We ran ωB97M-V/SMD//B3LYP-D4 on intermediate 1 in the scission of the W-O bond of WO₃ (cluster model WO₂(OH)-OWO₂OH) by H₃PO₄ in an aqueous medium (3 further explicit waters, etchant at 1 mol/L, a path on which the metal first binds the new group; at this point: with the bond whole and a new group other than water on the metal) and found that its Wiberg bond index (WBI) for the W-O bond to the departing group is 0.92, its intrinsic atomic orbital partial charge on the central tungsten atom is 2.11 e and its IAO partial charge of the leaving oxygen atom is -0.81 e. We ran ωB97M-V/SMD//B3LYP-D4 on TS2 for cleavage of the W–O bond of the WO₃ model cluster WO₂(OH)-OWO₂OH by HF in water (3 further explicit waters, etchant at 1 mol/L, a path on which the metal first binds the new group; at this point: W-O breaks) and found that its Wiberg bond index (WBI) for the W-O bond to the departing group is 0.04, its intrinsic atomic orbital partial charge on the central tungsten atom is 2.13 e and its IAO partial charge of the leaving oxygen atom is -0.73 e. We ran ωB97M-V/SMD//B3LYP-D4 on the 1st TS of W-O scission in WO₃ wet etching (etchant NH₃, water solvent, cluster model WO₂(OH)-OWO₂OH) (3 further explicit waters, etchant at 1 mol/L, a path on which the metal first binds the new group; at this point: W-N forms and H transfer) and found that its Wiberg bond index (WBI) for the W-O bond to the departing group is 0.86, its intrinsic atomic orbital partial charge on the central tungsten atom is 2.13 e, its IAO partial charge of the leaving oxygen atom is -0.83 e and its Wiberg bond order (WBO) of the forming tungsten–nitrogen bond is 0.05. When the first transition state in the aqueous cleavage of the W-O bond of WO2(OH)-OWO2OH (a cluster model of WO3) by HO2⁻ (keeping its O-O bond) (3 further explicit waters, etchant at 1 mol/L, a path on which the metal first binds the new group; at this point: W-O forms) is calculated with ωB97M-V/SMD//B3LYP-D4 (remark: the vibrations don't confirm a saddle), the Wiberg bond index (WBI) for the W-O bond to the departing group is 0.84, the intrinsic atomic orbital partial charge on the central tungsten atom is 2.12 e and the IAO partial charge of the leaving oxygen atom is -0.84 e. When the first activated complex in the rupture of the W-O bond of the WO₃ model cluster WO₂(OH)-OWO₂OH by the combined action of HF and H₃O⁺ in aqueous medium (3 further explicit waters, etchant at 1 mol/L, its parts already together, a path on which the metal first binds the new group; at this point: W-F forms and H transfer) is calculated with ωB97M-V/SMD//B3LYP-D4, the Wiberg bond index (WBI) for the W-O bond to the departing group is 0.69, the intrinsic atomic orbital partial charge on the central tungsten atom is 2.11 e, the IAO partial charge of the leaving oxygen atom is -0.81 e and the Wiberg bond order (WBO) of the forming tungsten–fluorine bond is 0.03.